Relaxed structures from a DFT study of a neutral Bi atom on Si's site in clean Si(001)-2×1, strained by −3.0% in its plane

They can include metastable forms and reference structures, such as a clean host or a free molecule. Learned potentials proposed many of the starting structures, and made any amorphous part.

A slab (BiH32Si223, net moment 1 μB), relaxed in r2SCAN+rVV10 with the first 64 atoms held:
256
Lattice="14.9135 0 0 0 14.9135 0 0 0 32.5" pbc="T T F"
H 1.111 1.864 6
H 2.618 1.864 6
H 4.839 1.864 6
H 6.346 1.864 6
H 8.568 1.864 6
H 10.074 1.864 6
H 12.296 1.864 6
H 13.803 1.864 6
H 1.111 5.593 6
H 2.618 5.593 6
H 4.839 5.593 6
H 6.346 5.593 6
H 8.568 5.593 6
H 10.074 5.593 6
H 12.296 5.593 6
H 13.803 5.593 6
H 1.111 9.321 6
H 2.618 9.321 6
H 4.839 9.321 6
H 6.346 9.321 6
H 8.568 9.321 6
H 10.074 9.321 6
H 12.296 9.321 6
H 13.803 9.321 6
H 1.111 13.049 6
H 2.618 13.049 6
H 4.839 13.049 6
H 6.346 13.049 6
H 8.568 13.049 6
H 10.074 13.049 6
H 12.296 13.049 6
H 13.803 13.049 6
Si 0 1.864 6.993
Si 3.728 1.864 6.993
Si 7.457 1.864 6.993
Si 11.185 1.864 6.993
Si 0 5.593 6.993
Si 3.728 5.593 6.993
Si 7.457 5.593 6.993
Si 11.185 5.593 6.993
Si 0 9.321 6.993
Si 3.728 9.321 6.993
Si 7.457 9.321 6.993
Si 11.185 9.321 6.993
Si 0 13.049 6.993
Si 3.728 13.049 6.993
Si 7.457 13.049 6.993
Si 11.185 13.049 6.993
Si 0 0 8.38
Si 3.728 0 8.38
Si 7.457 0 8.38
Si 11.185 0 8.38
Si 0 3.728 8.38
Si 3.728 3.728 8.38
Si 7.457 3.728 8.38
Si 11.185 3.728 8.38
Si 0 7.457 8.38
Si 3.728 7.457 8.38
Si 7.457 7.457 8.38
Si 11.185 7.457 8.38
Si 0 11.185 8.38
Si 3.728 11.185 8.38
Si 7.457 11.185 8.38
Si 11.185 11.185 8.38
Si 1.864 0 9.765
Si 5.593 0 9.771
Si 9.321 0 9.765
Si 13.05 0.001 9.771
Si 1.864 3.728 9.764
Si 5.592 3.729 9.771
Si 9.321 3.728 9.765
Si 13.049 3.728 9.772
Si 1.864 7.457 9.764
Si 5.593 7.457 9.771
Si 9.321 7.457 9.765
Si 13.049 7.457 9.771
Si 1.864 11.185 9.764
Si 5.592 11.185 9.771
Si 9.321 11.186 9.765
Si 13.049 11.184 9.771
Si 1.864 1.864 11.15
Si 1.864 5.593 11.15
Si 1.864 9.321 11.149
Si 9.321 9.321 11.15
Si 5.593 1.865 11.162
Si 9.321 1.864 11.15
Si 13.049 1.865 11.164
Si 5.592 5.593 11.163
Si 9.321 5.593 11.15
Si 13.049 5.593 11.163
Si 5.592 9.321 11.162
Si 13.049 9.32 11.164
Si 1.865 13.049 11.151
Si 5.593 13.049 11.162
Si 9.321 13.049 11.151
Si 13.049 13.049 11.159
Si 0.009 1.865 12.546
Si 3.721 1.864 12.545
Si 7.464 1.864 12.545
Si 11.177 1.864 12.547
Si 0.007 5.592 12.545
Si 3.721 5.594 12.546
Si 7.464 5.593 12.546
Si 11.178 5.594 12.546
Si 0.008 9.321 12.545
Si 3.721 9.321 12.545
Si 7.464 9.321 12.545
Si 11.177 9.321 12.546
Si 0.005 13.047 12.542
Si 3.722 13.049 12.546
Si 7.463 13.048 12.546
Si 11.18 13.05 12.543
Si 3.715 0 13.935
Si 7.465 -0.001 13.934
Si 11.171 -0.001 13.934
Si 0.016 3.729 13.936
Si 3.718 3.729 13.933
Si 7.475 3.728 13.935
Si 11.176 3.729 13.935
Si 0.009 7.456 13.935
Si 3.711 7.458 13.936
Si 7.466 7.457 13.935
Si 11.167 7.457 13.937
Si 0.013 11.185 13.934
Si 3.719 11.185 13.934
Si 7.472 11.184 13.936
Si 11.177 11.187 13.933
Si 0.008 14.911 13.93
Si 5.59 -0.001 15.304
Si 13.048 0.001 15.299
Si 1.869 3.729 15.35
Si 5.596 3.727 15.296
Si 13.053 3.728 15.301
Si 5.588 7.461 15.299
Si 13.045 7.458 15.3
Si 1.866 11.189 15.345
Si 5.595 11.184 15.302
Si 9.327 11.189 15.346
Si 13.051 11.181 15.301
Si 1.859 14.907 15.343
Si 9.317 14.908 15.345
Si 9.326 3.729 15.351
Si 1.859 7.458 15.35
Si 9.314 7.458 15.351
Si 1.857 1.857 16.738
Si 5.595 1.867 16.682
Si 9.331 1.858 16.74
Si 13.053 1.864 16.682
Si 5.595 5.593 16.673
Si 13.047 5.594 16.679
Si 1.854 9.328 16.743
Si 5.593 9.321 16.686
Si 9.327 9.327 16.744
Si 13.044 9.318 16.686
Si 1.869 13.049 16.75
Si 5.594 13.047 16.684
Si 13.049 13.049 16.676
Si 1.862 5.594 16.751
Si 9.321 5.594 16.752
Si 9.315 13.049 16.751
Si 3.754 1.848 18.091
Si 7.434 1.858 18.094
Si 11.223 1.859 18.104
Si 14.882 1.867 18.108
Si 3.769 5.597 18.098
Si 7.416 5.595 18.104
Si 11.22 5.597 18.107
Si 14.876 5.592 18.104
Si 3.751 9.334 18.097
Si 7.431 9.34 18.1
Si 11.216 9.314 18.114
Si 14.875 9.324 18.108
Si 3.768 13.048 18.111
Si 7.417 13.043 18.114
Si 11.218 13.048 18.096
Si 14.881 13.045 18.096
Si 3.808 -0.001 19.504
Si 7.419 0.001 19.493
Si 3.736 3.72 19.467
Si 7.426 3.722 19.485
Si 11.223 3.728 19.485
Si 14.839 3.733 19.501
Si 3.774 7.467 19.482
Si 7.458 7.47 19.478
Si 11.251 7.451 19.512
Si 14.867 7.454 19.493
Si 3.769 11.185 19.507
Si 7.385 11.186 19.52
Si 11.212 11.19 19.486
Si 14.835 11.191 19.496
Si 11.256 14.906 19.491
Si 14.877 14.907 19.484
Si 1.843 3.732 20.791
Si 9.325 3.743 20.801
Si 1.869 7.453 20.785
Si 9.342 7.454 20.816
Si 1.841 11.186 20.778
Si 9.309 11.172 20.795
Si 1.881 14.905 20.771
Si 9.337 14.908 20.772
Si 5.568 3.573 20.892
Si 5.621 7.63 20.901
Si 13.019 3.729 20.983
Si 13.072 7.456 20.997
Si 5.565 11.192 21.016
Si 13.013 11.191 20.975
Si 5.623 14.905 21.001
Si 13.075 14.897 20.975
Si 1.853 1.857 22.136
Si 9.329 1.86 22.132
Si 1.853 9.319 22.142
Si 9.317 13.05 22.146
Si 1.816 5.596 22.17
Si 9.358 5.588 22.19
Si 9.308 9.32 22.172
Si 1.861 13.048 22.154
Si 13.036 1.848 22.383
Si 13.024 5.585 22.418
Si 13.018 9.337 22.399
Si 13.033 13.044 22.416
Si 5.596 13.056 22.431
Si 5.601 1.837 22.452
Si 5.615 9.354 22.48
Bi 5.637 5.598 22.579
Si 11.095 1.745 23.683
Si 3.607 1.783 23.707
Si 0.067 1.942 23.677
Si 7.586 1.986 23.71
Si 0.04 5.455 23.727
Si 3.609 9.215 23.708
Si 11.089 9.205 23.717
Si 0.064 9.433 23.672
Si 7.598 9.353 23.748
Si 0.077 12.911 23.707
Si 7.55 12.919 23.716
Si 3.637 13.194 23.716
Si 11.08 13.167 23.712
Si 11.122 5.749 23.759
Si 3.384 5.773 23.917
Si 7.868 5.512 23.97
Si 2.721 11.213 24.44
Si 0.985 14.889 24.449
Si 8.463 14.898 24.441
Si 2.614 3.705 24.539
Si 10.255 3.735 24.484
Si 0.91 7.457 24.489
Si 10.17 11.184 24.454
Si 8.367 7.521 24.982
Si 3.182 0.027 25.245
Si 10.659 0.012 25.238
Si 0.405 3.672 25.246
Si 0.524 11.161 25.229
Si 7.975 11.165 25.231
Si 8.089 3.635 25.35
Si 10.747 7.501 25.302
Si 3.079 7.579 25.368

A slab (BiH32Si223, net moment 1 μB), relaxed in r2SCAN+rVV10 with the first 64 atoms held:
256
Lattice="14.9135 0 0 0 14.9135 0 0 0 32.5" pbc="T T F"
H 1.111 1.864 6
H 2.618 1.864 6
H 4.839 1.864 6
H 6.346 1.864 6
H 8.568 1.864 6
H 10.074 1.864 6
H 12.296 1.864 6
H 13.803 1.864 6
H 1.111 5.593 6
H 2.618 5.593 6
H 4.839 5.593 6
H 6.346 5.593 6
H 8.568 5.593 6
H 10.074 5.593 6
H 12.296 5.593 6
H 13.803 5.593 6
H 1.111 9.321 6
H 2.618 9.321 6
H 4.839 9.321 6
H 6.346 9.321 6
H 8.568 9.321 6
H 10.074 9.321 6
H 12.296 9.321 6
H 13.803 9.321 6
H 1.111 13.049 6
H 2.618 13.049 6
H 4.839 13.049 6
H 6.346 13.049 6
H 8.568 13.049 6
H 10.074 13.049 6
H 12.296 13.049 6
H 13.803 13.049 6
Si 0 1.864 6.993
Si 3.728 1.864 6.993
Si 7.457 1.864 6.993
Si 11.185 1.864 6.993
Si 0 5.593 6.993
Si 3.728 5.593 6.993
Si 7.457 5.593 6.993
Si 11.185 5.593 6.993
Si 0 9.321 6.993
Si 3.728 9.321 6.993
Si 7.457 9.321 6.993
Si 11.185 9.321 6.993
Si 0 13.049 6.993
Si 3.728 13.049 6.993
Si 7.457 13.049 6.993
Si 11.185 13.049 6.993
Si 0 0 8.38
Si 3.728 0 8.38
Si 7.457 0 8.38
Si 11.185 0 8.38
Si 0 3.728 8.38
Si 3.728 3.728 8.38
Si 7.457 3.728 8.38
Si 11.185 3.728 8.38
Si 0 7.457 8.38
Si 3.728 7.457 8.38
Si 7.457 7.457 8.38
Si 11.185 7.457 8.38
Si 0 11.185 8.38
Si 3.728 11.185 8.38
Si 7.457 11.185 8.38
Si 11.185 11.185 8.38
Si 1.865 0 9.765
Si 5.593 0 9.771
Si 9.321 0 9.764
Si 13.05 0 9.767
Si 1.864 3.728 9.765
Si 5.592 3.728 9.772
Si 9.321 3.727 9.765
Si 13.049 3.728 9.772
Si 1.864 7.457 9.764
Si 5.593 7.457 9.771
Si 9.321 7.457 9.765
Si 13.049 7.457 9.771
Si 1.864 11.186 9.765
Si 5.592 11.186 9.772
Si 9.321 11.186 9.765
Si 13.049 11.186 9.772
Si 1.863 5.592 11.149
Si 9.322 5.592 11.15
Si 1.863 9.321 11.149
Si 9.322 9.321 11.15
Si 1.865 1.864 11.151
Si 5.593 1.863 11.163
Si 9.321 1.863 11.151
Si 13.049 1.86 11.16
Si 5.593 5.593 11.163
Si 13.049 5.593 11.163
Si 5.593 9.321 11.163
Si 13.049 9.32 11.163
Si 1.865 13.05 11.151
Si 5.593 13.05 11.163
Si 9.321 13.05 11.151
Si 13.049 13.053 11.16
Si 0.006 1.859 12.543
Si 3.722 1.862 12.547
Si 7.464 1.861 12.547
Si 11.18 1.859 12.544
Si 0.008 5.592 12.546
Si 3.72 5.592 12.545
Si 7.465 5.591 12.545
Si 11.178 5.593 12.546
Si 0.007 9.321 12.545
Si 3.72 9.322 12.544
Si 7.465 9.322 12.545
Si 11.178 9.321 12.546
Si 0.006 13.054 12.543
Si 3.722 13.052 12.546
Si 7.464 13.051 12.547
Si 11.179 13.056 12.544
Si 0.012 0 13.939
Si 3.713 0 13.941
Si 7.465 0 13.941
Si 11.166 0 13.943
Si 0.009 3.723 13.929
Si 3.719 3.728 13.933
Si 7.475 3.726 13.934
Si 11.183 3.723 13.928
Si 0.009 7.456 13.935
Si 3.709 7.457 13.933
Si 7.469 7.456 13.932
Si 11.169 7.457 13.937
Si 0.009 11.189 13.929
Si 3.718 11.187 13.933
Si 7.474 11.186 13.935
Si 11.182 11.191 13.928
Si 5.589 0 15.309
Si 13.047 0 15.301
Si 1.861 3.715 15.338
Si 5.596 3.724 15.298
Si 9.334 3.715 15.339
Si 13.053 3.728 15.303
Si 5.589 7.457 15.293
Si 13.046 7.457 15.302
Si 1.861 11.198 15.338
Si 5.596 11.19 15.298
Si 9.334 11.199 15.339
Si 13.053 11.185 15.303
Si 1.863 0 15.358
Si 9.312 0 15.361
Si 1.859 7.457 15.351
Si 9.315 7.457 15.352
Si 5.593 1.867 16.689
Si 13.049 1.863 16.682
Si 1.845 5.577 16.732
Si 5.595 5.593 16.671
Si 9.34 5.577 16.733
Si 13.046 5.594 16.683
Si 1.845 9.337 16.733
Si 5.595 9.321 16.672
Si 9.34 9.337 16.733
Si 13.046 9.319 16.684
Si 5.593 13.046 16.689
Si 13.049 13.05 16.681
Si 1.867 1.866 16.758
Si 9.317 1.866 16.76
Si 1.867 13.048 16.757
Si 9.317 13.048 16.76
Si 3.767 1.864 18.118
Si 7.416 1.872 18.12
Si 11.221 1.862 18.107
Si 14.878 1.868 18.107
Si 3.75 5.549 18.073
Si 7.437 5.547 18.077
Si 11.221 5.596 18.115
Si 14.874 5.589 18.11
Si 11.221 9.316 18.116
Si 14.874 9.325 18.11
Si 3.75 9.364 18.074
Si 7.437 9.368 18.078
Si 3.768 13.049 18.118
Si 7.416 13.043 18.12
Si 11.222 13.05 18.107
Si 14.879 13.046 18.106
Si 3.635 7.456 19.369
Si 7.619 7.457 19.358
Si 3.808 0 19.512
Si 7.416 0 19.5
Si 11.255 -0.001 19.497
Si 14.877 0 19.49
Si 3.764 3.726 19.519
Si 7.39 3.728 19.533
Si 11.219 3.726 19.493
Si 14.83 3.728 19.503
Si 11.271 7.456 19.518
Si 14.853 7.457 19.496
Si 3.765 11.188 19.519
Si 7.39 11.187 19.533
Si 11.22 11.187 19.493
Si 14.831 11.187 19.503
Si 1.881 0 20.779
Si 9.335 -0.001 20.778
Si 1.835 3.728 20.785
Si 9.316 3.737 20.8
Si 1.841 7.457 20.798
Si 9.379 7.455 20.836
Si 1.836 11.187 20.785
Si 9.317 11.175 20.8
Si 5.622 0.001 21.008
Si 13.075 0 20.979
Si 5.565 3.697 21.024
Si 13.015 3.732 20.992
Si 13.076 7.457 21.007
Si 5.566 11.218 21.024
Si 13.015 11.182 20.993
Bi 5.64 7.457 21.07
Si 9.32 1.859 22.146
Si 9.321 13.052 22.148
Si 1.857 1.862 22.151
Si 1.867 5.586 22.162
Si 9.294 5.576 22.191
Si 1.868 9.329 22.16
Si 9.294 9.334 22.189
Si 1.859 13.052 22.153
Si 13.034 1.859 22.404
Si 13.025 5.588 22.427
Si 13.025 9.326 22.425
Si 13.035 13.055 22.406
Si 5.599 1.842 22.452
Si 5.6 13.073 22.453
Si 5.609 5.37 22.665
Si 5.609 9.545 22.664
Si 11.088 1.746 23.7
Si 3.62 1.752 23.722
Si 0.071 1.972 23.697
Si 7.569 1.984 23.727
Si 0.075 5.472 23.708
Si 11.08 5.728 23.735
Si 11.079 9.191 23.732
Si 0.076 9.437 23.706
Si 0.071 12.937 23.698
Si 7.569 12.927 23.728
Si 3.621 13.168 23.725
Si 11.089 13.172 23.703
Si 7.626 5.495 23.825
Si 3.586 5.688 23.784
Si 3.585 9.231 23.781
Si 7.625 9.417 23.824
Si 8.474 -0.001 24.453
Si 2.665 3.703 24.501
Si 10.211 3.729 24.47
Si 0.964 7.455 24.477
Si 2.666 11.216 24.501
Si 10.209 11.19 24.47
Si 0.98 14.911 24.456
Si 8.247 7.456 24.903
Si 10.67 0.003 25.244
Si 0.461 3.712 25.249
Si 0.462 11.196 25.248
Si 3.175 0.003 25.254
Si 8.037 3.693 25.294
Si 3.159 7.46 25.295
Si 10.62 7.46 25.267
Si 8.035 11.218 25.295

A slab (BiH32Si223, net moment 1 μB), relaxed in r2SCAN+rVV10 with the first 64 atoms held:
256
Lattice="14.9135 0 0 0 14.9135 0 0 0 32.5" pbc="T T F"
H 1.111 1.864 6
H 2.618 1.864 6
H 4.839 1.864 6
H 6.346 1.864 6
H 8.568 1.864 6
H 10.074 1.864 6
H 12.296 1.864 6
H 13.803 1.864 6
H 1.111 5.593 6
H 2.618 5.593 6
H 4.839 5.593 6
H 6.346 5.593 6
H 8.568 5.593 6
H 10.074 5.593 6
H 12.296 5.593 6
H 13.803 5.593 6
H 1.111 9.321 6
H 2.618 9.321 6
H 4.839 9.321 6
H 6.346 9.321 6
H 8.568 9.321 6
H 10.074 9.321 6
H 12.296 9.321 6
H 13.803 9.321 6
H 1.111 13.049 6
H 2.618 13.049 6
H 4.839 13.049 6
H 6.346 13.049 6
H 8.568 13.049 6
H 10.074 13.049 6
H 12.296 13.049 6
H 13.803 13.049 6
Si 0 1.864 6.993
Si 3.728 1.864 6.993
Si 7.457 1.864 6.993
Si 11.185 1.864 6.993
Si 0 5.593 6.993
Si 3.728 5.593 6.993
Si 7.457 5.593 6.993
Si 11.185 5.593 6.993
Si 0 9.321 6.993
Si 3.728 9.321 6.993
Si 7.457 9.321 6.993
Si 11.185 9.321 6.993
Si 0 13.049 6.993
Si 3.728 13.049 6.993
Si 7.457 13.049 6.993
Si 11.185 13.049 6.993
Si 0 0 8.38
Si 3.728 0 8.38
Si 7.457 0 8.38
Si 11.185 0 8.38
Si 0 3.728 8.38
Si 3.728 3.728 8.38
Si 7.457 3.728 8.38
Si 11.185 3.728 8.38
Si 0 7.457 8.38
Si 3.728 7.457 8.38
Si 7.457 7.457 8.38
Si 11.185 7.457 8.38
Si 0 11.185 8.38
Si 3.728 11.185 8.38
Si 7.457 11.185 8.38
Si 11.185 11.185 8.38
Si 1.864 3.728 9.764
Si 5.592 3.727 9.772
Si 9.321 3.727 9.765
Si 13.05 3.728 9.772
Si 1.864 7.458 9.764
Si 5.593 7.459 9.772
Si 9.321 7.459 9.764
Si 13.05 7.457 9.772
Si 1.863 11.19 9.762
Si 5.593 11.187 9.772
Si 9.32 11.187 9.765
Si 13.051 11.19 9.77
Si 1.863 14.908 9.763
Si 5.593 14.911 9.773
Si 9.32 14.911 9.765
Si 13.051 14.909 9.77
Si 1.857 1.859 11.143
Si 1.862 5.593 11.149
Si 9.324 5.593 11.147
Si 1.857 9.327 11.143
Si 5.592 1.863 11.164
Si 9.321 1.862 11.15
Si 13.057 1.859 11.157
Si 5.589 5.593 11.162
Si 13.052 5.593 11.164
Si 5.592 9.323 11.164
Si 9.321 9.323 11.15
Si 13.057 9.327 11.157
Si 1.865 13.049 11.155
Si 5.592 13.049 11.169
Si 9.321 13.049 11.155
Si 13.049 13.049 11.169
Si 3.711 1.849 12.534
Si 11.187 1.849 12.534
Si 0.009 1.862 12.55
Si 7.464 1.86 12.548
Si 3.718 5.594 12.546
Si 7.464 5.593 12.539
Si 11.179 5.594 12.545
Si 0.009 9.324 12.55
Si 3.71 9.336 12.534
Si 7.464 9.326 12.548
Si 11.187 9.337 12.534
Si 0.009 5.593 12.551
Si 0.009 13.048 12.551
Si 3.722 13.049 12.554
Si 7.464 13.048 12.553
Si 11.176 13.049 12.554
Si 3.71 -0.001 13.944
Si 7.466 -0.001 13.944
Si 11.169 0 13.945
Si 0.018 3.727 13.94
Si 3.695 3.713 13.914
Si 7.475 3.732 13.93
Si 11.198 3.713 13.914
Si 0.012 7.459 13.939
Si 3.688 7.474 13.917
Si 7.467 7.454 13.93
Si 11.19 7.474 13.915
Si 0.018 11.185 13.944
Si 3.717 11.185 13.945
Si 7.474 11.184 13.947
Si 11.177 11.186 13.945
Si 0.012 14.912 13.941
Si 5.576 3.688 15.264
Si 9.347 3.687 15.319
Si 13.057 3.726 15.307
Si 5.568 7.502 15.267
Si 9.336 7.501 15.319
Si 13.049 7.462 15.306
Si 5.596 11.185 15.311
Si 13.055 11.186 15.309
Si 5.588 14.911 15.31
Si 13.049 14.911 15.305
Si 1.867 3.725 15.362
Si 1.857 7.46 15.363
Si 1.868 11.185 15.364
Si 9.326 11.186 15.363
Si 1.859 14.91 15.361
Si 9.314 14.911 15.362
Si 5.39 5.594 16.545
Si 9.521 5.595 16.619
Si 5.581 1.862 16.696
Si 13.053 1.861 16.685
Si 13.072 5.595 16.684
Si 5.584 9.325 16.704
Si 13.051 9.321 16.691
Si 5.591 13.048 16.695
Si 13.051 13.05 16.69
Si 1.86 1.861 16.762
Si 9.327 1.86 16.77
Si 1.841 5.592 16.763
Si 1.861 9.322 16.767
Si 9.327 9.326 16.775
Si 1.864 13.048 16.766
Si 9.321 13.049 16.768
Si 7.415 1.825 18.113
Si 3.756 1.856 18.122
Si 11.23 1.853 18.115
Si 14.875 1.863 18.117
Si 3.72 5.596 18.139
Si 11.272 5.598 18.137
Si 14.875 5.591 18.131
Si 3.757 9.325 18.128
Si 11.229 9.324 18.123
Si 14.875 9.322 18.123
Si 7.419 9.372 18.123
Si 3.764 13.048 18.122
Si 7.419 13.044 18.122
Si 14.876 13.045 18.12
Si 11.225 13.051 18.117
Bi 7.418 5.6 18.15
Si 14.871 -0.001 19.506
Si 3.769 3.718 19.513
Si 11.224 3.715 19.499
Si 14.832 3.721 19.516
Si 3.815 7.467 19.525
Si 11.264 7.469 19.525
Si 14.875 7.46 19.516
Si 3.767 11.188 19.519
Si 7.382 11.209 19.542
Si 11.218 11.191 19.507
Si 14.83 11.184 19.517
Si 3.804 14.909 19.518
Si 7.414 14.893 19.514
Si 11.26 14.91 19.514
Si 7.386 3.515 19.697
Si 7.437 7.681 19.702
Si 1.879 0 20.788
Si 9.337 0.01 20.787
Si 1.843 3.729 20.791
Si 1.886 7.459 20.796
Si 1.84 11.184 20.792
Si 9.313 11.181 20.81
Si 9.355 3.726 20.855
Si 9.395 7.491 20.881
Si 13.074 -0.001 21.008
Si 13.016 3.725 21.009
Si 13.079 7.457 21.023
Si 5.556 11.18 21.031
Si 13.013 11.18 21.007
Si 5.614 14.911 21.015
Si 5.517 3.71 21.081
Si 5.58 7.482 21.087
Si 9.314 13.063 22.15
Si 9.342 1.846 22.194
Si 1.865 1.862 22.162
Si 1.861 5.593 22.162
Si 9.294 5.597 22.204
Si 1.865 9.324 22.169
Si 9.328 9.364 22.239
Si 1.854 13.051 22.159
Si 13.031 1.86 22.438
Si 13.023 5.583 22.439
Si 13.024 9.326 22.447
Si 13.028 13.045 22.429
Si 5.588 13.052 22.447
Si 5.578 1.833 22.48
Si 5.614 5.592 22.485
Si 5.592 9.347 22.505
Si 0.085 1.981 23.711
Si 7.558 1.975 23.737
Si 0.079 5.473 23.708
Si 3.625 5.709 23.729
Si 11.076 5.707 23.745
Si 0.08 9.439 23.713
Si 0.073 12.93 23.71
Si 7.554 12.929 23.72
Si 11.068 13.149 23.712
Si 3.618 13.162 23.725
Si 3.614 1.726 23.751
Si 11.095 1.726 23.763
Si 7.572 5.524 23.766
Si 3.618 9.207 23.754
Si 11.104 9.184 23.793
Si 7.57 9.398 23.768
Si 2.722 3.724 24.472
Si 10.185 3.717 24.483
Si 0.971 7.455 24.469
Si 2.704 11.187 24.481
Si 10.179 11.164 24.486
Si 0.973 14.908 24.465
Si 8.46 14.904 24.476
Si 8.268 7.461 24.833
Si 0.52 3.729 25.246
Si 7.986 3.729 25.252
Si 3.166 7.448 25.269
Si 10.616 7.433 25.289
Si 0.502 11.188 25.252
Si 7.978 11.19 25.26
Si 3.162 14.894 25.276
Si 10.656 14.877 25.28
